Computed values

Task: estimate the DFT (r2SCAN) result for monoclinic Na2MgGeO4 (space group Pc).
Answer: specific heat at constant volume at 298 K 0.738 J/(g K)